DFT results

* Nb2Se, (100)-oriented slab, thickness ~14 Å, Ta replacing the outermost Nb atoms: optB88-vdW calculated band gap 0.00 eV
* Zn3Sr (100) surface (Pmmn), 4.3 Å slab: HISS calculated band gap 0.00 eV
* ZnMg5O6 (P-4m2): HLE16 calculated band gap 4.70 eV
* AgScAs2 (P4/nmm): HSE06 hybrid DFT calculated band gap 0.00 eV
* Ti4GeSi (P4/mcc): HSE06 hybrid DFT calculated band gap 0.00 eV
* VLi3S3Se (R3m): TASK calculated band gap 2.38 eV
* Zn2HgBeS4 (R3m): HSE03 calculated band gap 1.85 eV
* AgSO4 (100) surface (I-4), 5.9 Å slab: HSE06 hybrid DFT calculated band gap 0.00 eV